Computed values

[PBEsol+D3(BJ)] Mg2SnBr6, neutral vacancy on the Mg sublattice in a sheet, 27-atom cell: ionization energy = 6.40 eV
[MS2] (110) chalcopyrite copper gallium selenide surface, 7.9 Å film: ionization energy = 5.22 eV
[DFT (LDA)] (010) hafnium zirconate surface (No. 7), 5.0 Å film: ionization energy = 7.38 eV
[PBEsol+D3(BJ)] indium(II) selenide (No. 160), free-standing 2D crystal, 3 layers: ionization energy = 5.43 eV
[DFT-PBE] In2Ga4SeS5, substitutional Zn impurity at the Ga site (site 1 of 4) in a sheet, 1 in 12: ionization energy = 5.88 eV
[DFT-PBE] WSSe (P3m1), sheet, 2 layers: ionization energy = 4.51 eV
[PBE+D3(BJ)] (11-20) CdZnS2 surface (No. 160), 4.0 Å film: ionization energy = 6.16 eV
[DFT (LDA)] (001) SiGe surface (No. 51), 11.1 Å film, hydrogen-capped: ionization energy = 4.87 eV
[DFT-r2SCAN] (11-20) alpha-silver gallate surface, 7.5 Å film: ionization energy = 5.34 eV
[rSCAN] (11-20) GaAlNP surface (No. 156), 5.3 Å film: ionization energy = 5.72 eV
[r2SCAN+rVV10] BN (P-6m2), sheet, 4 layers (remark: doubtful): ionization energy = 6.11 eV
[DFT-HSE06] (11-20) GaAlInP3 surface (No. 156), 9.9 Å film: ionization energy = 5.85 eV